We ran RPBE on Zn diffusion along the Cu(111)/β-Si<sub>3</sub>N<sub>4</sub>(0001) coincidence interface (surface cell ratio 9:1, misorientation 0°, ε1 = -0.3% and ε2 = -0.3% in Si<sub>3</sub>N<sub>4</sub>) (remark: the same calculation in r2SCAN missed its lab check; an idealized interface) and found that its ΔE<sub>sub</sub> of Zn relative to the most stable Zn state there is 0.00 eV, its substitutional zinc–copper vacancy pair energy relative to the most stable zinc state there is 0.58 eV and its ΔE of the Zn interstitial or interstitialcy vs. the most stable Zn configuration there is 0.30 eV.